Computed values

At the r²SCAN+rVV10 level, a gain peak (mostly the bend of NH bonded to two Si; the higher in wavenumber of 2 such) in the infrared difference spectrum (after less before, reacting groups only, field normal to the surface, 20 cm-1 line width) of the step N-H* + Si(nPr)Cl3 → N-Si(nPr)Cl2* + HCl on (0001)-oriented β-Si3N4 with 6.0 NH2 and 6.0 NH surface species per nm² (supercell cross-section 1.5 nm²) (remark: not checked against measurements; the product may have lower forms) shows a gain in integrated IR intensity per cell, taken as that of one line of matching height of 90 km/mol.
According to ωB97M-V//ωB97X-D3(BJ), gaseous SiH3(NH2) (name: aminosilane) has an E(cation, optimized) − E(cation, neutral geometry) of -0.48 eV.
At the RPBE on rescaled r²SCAN geometries level, a free-standing 3.02 nm thick (0001) film of MoP in P-6m2 (19 atomic layers, both faces P-terminated, 300 K, current along [1-100]) (remark: not checked against measurements) shows a Sharvin conductance per unit width with EF shifted by -0.2 eV of 20.1 G₀/nm, a Sharvin conductance per unit width with EF shifted by -0.1 eV of 20.1 G₀/nm, a Sharvin conductance per unit width with EF shifted by +0.1 eV of 23.0 G₀/nm and a Sharvin conductance per unit width with EF shifted by +0.2 eV of 21.7 G₀/nm.
According to r²SCAN-D4//ωB97X-D3(BJ), the product complex for the gas-phase ligand-exchange reaction MoO2I2 + Si2H6 → MoH(O)2I + SiH3SiH2I (spin singlet) (remark: not checked against measurements) has a H_rel (298 K, separated reactants as zero) of 56.7 kJ mol⁻¹.
At the transition-state theory on r²SCAN+rVV10 level, bis(ethylbenzene)molybdenum adsorbed on non-crystalline Ta2O5 with 4.7 surface OH groups per square nanometer (simulation cell cross-section 1.27 nm²) (remark: not checked against measurements; crowded by its periodic images; one patch of a glass that a learned potential made; the slab has a lower form) shows an Arrhenius activation energy of molecular desorption at 250 °C of 1.28 eV, a log10(ν_des / s⁻¹) for desorption of the intact molecule at 250 °C of 18.5, a lg(k_des/s⁻¹), molecular desorption, T = 150 °C of 3.2, a lg(k_des/s⁻¹), molecular desorption, T = 250 °C of 6.1, a lg(k_des/s⁻¹), molecular desorption, T = 350 °C of 8.1 and a lg(k_des/s⁻¹), molecular desorption, T = 450 °C of 9.5.
At the rev-vdW-DF2//r²SCAN+rVV10 level, tricarbonyl(2,3-dimethylbutadiene)ruthenium adsorbed on hydroxylated monoclinic HfO2(-111), with 2.3 terminal OH and 2.3 bridging OH per nm² (molecularly adsorbed at 0.76 per nm²) (remark: not checked against measurements) shows an adsorbate binding energy Eb (more negative = stronger binding) of -0.81 eV.
At the ωB97M(2)//PBE0-D3(BJ) level, the gas-phase reaction LaCp2Me → LaCp2 + Me (remark: not checked against measurements) shows a ΔH_diss(298 K) of the bond of 262.4 kJ mol⁻¹.
At the HSE06 level, the C(Al) defect in wurtzite AlN in P63mc (charge +2, spin 1/2, about Cs symmetry, nucleus: Al with 4 N at 1.87 to 1.90 Å, 1.9 Å from the atom with the most spin) (remark: the isotropic part lacks core polarization) shows a smallest-magnitude principal component of A(²⁷Al) of -22.0 MHz, an intermediate-magnitude principal value of the ²⁷Al hyperfine tensor of -25.9 MHz and an aluminum-27 A-tensor principal value with the largest magnitude of -26.7 MHz.
At the optB88-vdW//rev-vdW-DF2 level, O loss from NiO(MeC(NMe)2)* on Ni(111) giving Ni(MeC(NMe)2)* + O* (Me-amd: N,N'-dimethylacetamidinate) (remark: this method puts whole depositions too far uphill) shows a reaction energy relative to isolated adsorbed species, without coadsorbate interactions of 0.22 eV.
According to PBEsol + transition-state theory with r²SCAN vibrations, OsAl in Pm-3m (0.2 at% Os above stoichiometry) (remark: the same calculation in r2SCAN missed its lab check on diffusion in compounds; a lower path may exist) has an Ea of the formula-unit net-transport diffusivity (not tracer) at 300 °C of 4.95 eV, a log10 D of whole formula units (D in cm²/s, net transport, not tracer) at 100 °C of -66.7, a log10 D of whole formula units (D in cm²/s, net transport, not tracer) at 300 °C of -43.9 and a log10 D of whole formula units (D in cm²/s, net transport, not tracer) at 400 °C of -37.4.
According to r²SCAN + Boltzmann transport with a constant mean free path, AlB2-type TiB2 in P6/mmm (structure optimized with r2SCAN) (remark: this method missed its lab check) has an ordinary RH (B ∥ a, B → 0, 295 K) of -22.3 ×10⁻¹⁰ m³/C, a low-field ordinary RH (295 K, H ∥ c) of -14.6 ×10⁻¹⁰ m³/C and a low-field ordinary Hall constant at 295 K, averaged over field directions (positive if hole-like) of -19.7 ×10⁻¹⁰ m³/C.
According to r²SCAN+rVV10, P42/nmc-phase HfO2 whose cation sites are 3.12% Sr and whose O sites are 1.56% vacant, the vacancies compensating the dopant (lattice-matched to the polar phase's (001) plane under -2% biaxial strain, own minimum-energy orientation, cation disorder from a single Hf31SrO63 SQS) (remark: this method missed its lab check; the tetragonal cell is distorted, and is tetragonal only on average; linear only in small fields) has a ⟨ε^S⟩, static relative permittivity of 30.4, a static permittivity normal to the film at fixed strain, with its fourfold axis in the film's plane of 40.0, a lowest principal low-frequency permittivity at constant strain, electronic plus ionic of 23.2, an intermediate principal static dielectric constant (strain-clamped) of 26.6 and a largest eigenvalue of the static dielectric tensor at fixed strain of 41.5.
At the r2SCAN level, a nearest-neighbor B(Si)–V(Si) pair in diamond cubic Si (charge -1, C3v symmetry, atom: the defect's B, with 3 Si as neighbours) (remark: the ground state's spin is unsure) shows an Einstein wavenumber ν̃_E in the stiffest direction with the remaining atoms held fixed of 627 cm^-1, a single-atom vibrational frequency along the axis of intermediate stiffness with all other atoms frozen of 625 cm^-1 and a lowest principal Einstein frequency of the atom with the rest of the lattice held fixed of 359 cm^-1.
At the r2SCAN level, the O site occupied by N in a stack of amorphous SiO2 between two Ru(0001) contacts with an extra 1.1 O per nm² (1.2 Å from the outermost electrode layer at interface 1, site with 1 Ru + 1 Si nearest neighbours, areal density 10.5×10¹³ cm⁻²) (remark: one site in one model; the defect moves or rebonds away from this site) shows a ΔN_Bader of the electrode due to the defect (positive for electrons gained) of -0.17, a nearest-neighbor distance of the N atom, to Si of 1.74 angstrom and a Bader charge of the N atom of -1.50 e.
At the B2GP-PLYP-D3(BJ)//ωB97X-D3(BJ) level, gaseous GeF4(NMe3) (name: tetrafluoro(trimethylamine)germanium) (remark: not checked against measurements) shows a first vertical ionization energy of 11.52 eV, an adiabatic IP (cation fragments into a weakly bound complex) of 8.53 eV, an EA_adiab of 0.59 eV and a VDE of the anion of 2.66 eV.
At the rev-vdW-DF2 level, one Mg atom on free-standing monolayer 1H-TaS2 with two S vacancies, one in each face and as close as they can be (remark: the same calculation in r2SCAN+rVV10 missed its lab check) shows an E_bind at the most favourable binding site, free-atom reference, positive when bound of 2.40 eV, a transition-state energy for penetration relative to the free atom of -0.11 eV, a ΔE at the most stable site vs. bulk Mg of -1.03 eV, a saddle-point energy for Mg permeation through the sheet, relative to bulk Mg of 1.26 eV, a most favorable site energy, adatom on the perfect sheet as reference of 0.11 eV and a saddle-point energy for permeation through the sheet, relative to an adatom on the pristine sheet of 2.40 eV.
At the PBEsol ΔSCF on r²SCAN+rVV10 geometries level, a C atom (in C2H5O; bonded to 3 H and C) of reacted Si(OEt)4 (split into C6H15O3Si (on Mo and O) and C2H5O (on Mo)) on 0.5 ML O(3-fold hollow)/Mo(110)-(2×1) (θ = 0.89 nm⁻²) (remark: not checked against measurements; other products may be lower) shows a core-level C 1s binding-energy shift (relative to C bonded to 3 H and C in gaseous Si(OEt)4, after adding the adsorbate-free surface's work function) of -0.39 eV.
According to HSE06 on r²SCAN geometries, an In atom (bonded to 5 O at 2.09 to 2.25 Å) in amorphous mixed oxide of indium, gallium and zinc in the atomic proportions 3:1:1 (quenched sample no. 3, free of defects) (remark: such values missed their lab check, which had only other elements; a learned potential made the glass) has a ¹¹⁵In quadrupolar coupling constant C_Q of -203 MHz.
At the r²SCAN on r²SCAN+rVV10 geometries level, the reaction Si-O + HBr → Si-Br + H-O of one molecule with one Si-O bond in glassy Si2N2O (at a typical Si–O–Si linkage of 135°, breaking bond 1.63 Å, target Si bonded to 2 O and 2 N, leaving O to 2 Si) (remark: not checked against measurements; a learned potential made the glass) shows an energy of the pre-reaction complex relative to the gas-phase molecule and the bare glass of 3.72 eV.
According to r²SCAN + T-matrix, a substitutional Er impurity at the C site in β-SiC (q = +3, Er displaced from the lattice site on relaxation, similar to a vacancy–interstitial complex) (remark: not checked against measurements; the defect's scattering is probably a little low; a weak resonance can come from the cell's size) has a resonant frequency of phonon–defect scattering of 2.3 THz.
According to HSE06 on r²SCAN geometries, an In atom (bonded to 6 O; 3.76 Å from the defect) at interstitial H (charge +1; as a hydroxyl; nearest metals Ga at 2.4 Å, Ga at 2.5 Å, Zn at 2.7 Å, Ga at 3.0 Å and Ga at 3.1 Å) in non-crystalline InGaZnO4 (remark: such values missed their lab check, which had only other elements; a learned potential made the glass) has a ¹¹⁵In quadrupolar coupling constant C_Q of 295 MHz.
According to HISS, the self-trapped-hole peroxide state (q = +2) in a-In-Ga-Zn-O with In:Ga:Zn = 1:3:2 (average of sites at the valence band top, EF set to the conduction band minimum, perfect film as the energy zero) (remark: a learned potential made the glass; not checked against measurements, and a related check on crystals missed) has an E_form, charge state +2 of 5.21 eV.
At the B2GP-PLYP-D3(BJ)//ωB97X-D3(BJ) level, the gas-phase dissociative ionization e⁻ + SiF2(NHtBu) → SiF2⁺ + NHtBu + 2 e⁻ (remark: not checked against measurements) shows a reaction threshold energy from thermochemistry at 0 K of 13.03 eV.
According to PBEsol, C on O's site in MgO in Fm-3m (charge -2) has a C-Mg bond length (6 nearest Mg atoms) of 2.06 angstrom and a stretching force constant between carbon and each of its 6 nearest magnesium atoms of 6.8 eV/Å².